Computed values

GW (G0W0 from r²SCAN) gives magnesium scandium oxide (MgSc2O4) in Fd-3m, no. 227 (start: r²SCAN) a calculated bandgap of 6.81 eV.